Simulation summary

Calculations on the titanium tantalum iron germanide TiTaFe4Ge2 (P4/mmm, No. 123) with r²SCAN yield a bulk modulus B0 of 149 GPa.
Calculations on the magnesium zirconium nitride MgZrN2 (R-3m, No. 166) with r²SCAN yield a bulk modulus B0 of 190 GPa.
With r²SCAN, we obtain for Pr2Cd6O8(O2) (P-1, No. 2) a calculated density of 7.27 g cm⁻³ and a formation energy with respect to competing phases of 114 meV atom⁻¹.
With r²SCAN, we obtain for Y6Co13Cu5 (R-3m) a ΔHf of -0.1 eV per atom.
With r²SCAN, we obtain for the gallium rhodium fluoride GaRhF6 (C2/m, No. 12) a theoretical bandgap energy of 1.6 eV.
With SCAN, we obtain for LiB3C3N2 (Pnma, No. 62) a V/N of 9 Å^3/atom.
With r²SCAN, we obtain for the Ag-Zr-Ga compound Ag2ZrGa (Pmma, No. 51) a calculated density of 8.54 g cm⁻³, a formation energy with respect to competing phases of 23 meV atom⁻¹ and an electronic DOS g(EF) of 0.41 per eV per atom.
With r²SCAN+rVV10, we obtain for the titanium platinum antimonide TiPt3Sb5 (P21, No. 4) (remark: the magnetic order is undecided) a magnetic moment of 0.1 μB/atom.
Calculations on the titanium tin fluoride TiSnF6 (R-3, No. 148) with r²SCAN+U yield a bulk modulus B0 of 10 GPa.
With r²SCAN+U, we obtain for the barium titanium oxide BaTi2O4 (Amm2, No. 38) a largest atomic magnetic moment of 0.62 μB, a magnetization of 0.00 T, an absolute spin polarisation at the Fermi level of 0.00 % and an energy by which FM order is favored over the best competing order of -18 meV per magnetic atom.
Calculations on the barium manganese aluminum nitride Ba2MnAlN3 (C2/c, No. 15) with r²SCAN yield a calculated density of 5.09 g cm⁻³, a formation energy with respect to competing phases of 51 meV atom⁻¹ and an E_coh of 4.57 eV per atom.
With r²SCAN, we obtain for the (001) surface of LiLa3HfTiO9 (P1) a surface energy of 1.3 J m-2.
With r²SCAN, we obtain for SrInO2(NO2) (P21/c, No. 14) a V/N of 14 Å^3/atom.
Calculations on TlBa2Hf2TaO9 (P-3m1, No. 164) with r²SCAN yield a bulk modulus B0 of 177 GPa.
With r²SCAN, we obtain for Gd2RuO5 (P42/m) a theoretical Eg^dir of 0.91 eV.
With r²SCAN+U, we obtain for the yttrium manganese oxide Y3MnO6 (Ibca, No. 73) a calculated density of 4.98 g cm⁻³ and a formation energy with respect to competing phases of 81 meV atom⁻¹.
With PBEsol, we obtain for a (1 0 2) slab of yttrium iron germanide YFe2Ge2 (I4/mmm, No. 139) an electron work function of 3.8 eV.
Calculations on Li24Zr6O19(O2)5 (Cm, No. 8) with r²SCAN+rVV10 yield a magnetic moment of 0.0 μB/atom.
With revTPSS, we obtain for the ruthenium boride Ru3B4 (P63/mmc, No. 194) a theoretical bandgap energy of 0.0 eV.
With PBEsol+DMFT at 600 K with a fixed double counting, paramagnetic, we obtain for the vanadium platinum tin antimonide V2PtSnSb2 (Cmcm, No. 63) (double counting: fixed, bands: pbesol, kelvin: 600) a DMFT-calculated electronic gap of the paramagnet of 0.0 eV, a maximum persistent local magnetic moment along one axis in the paramagnetic state (DMFT) of 2.01 μB and a largest single-axis instantaneous local moment from dynamical mean-field theory of 2.65 μB.
Calculations on the (011) surface of W3Se6S4 (C2) with r²SCAN+rVV10 (remark: may be polar) yield a surface energy of 0.6 J m-2.
Calculations on Sc2SbTe5 (P-3m1, No. 164) with r²SCAN+rVV10 yield a calculated density of 5.64 g cm⁻³, a formation energy with respect to competing phases of 45 meV atom⁻¹ and an E_coh of 3.86 eV per atom.
Calculations on Cu2IrMoRe2S8 (I-42m) with r²SCAN yield a magnetic moment of 0.0 μB/atom.
Calculations on MgMnNi2 (Fm-3m) with r²SCAN yield a magnetic moment of 1.2 μB/atom.